{"compound": "low-cristobalite SiO₂(101) with 4.9 single silanol groups per square nanometre", "system": "reaction O-Sb(NMe2)2* + H2S → O-Sb(NMe2)(SH)* + HNMe2 (co-reactant's ligand exchange; following O-H* + Sb(NMe2)3 → O-Sb(NMe2)2* + HNMe2; the grafted Sb is bonded to one O of the surface), in-plane supercell area 1.63 nm²", "method": "r2SCAN+rVV10", "product-state bond length of the newly formed Sb–S bond [Å]": 2.44}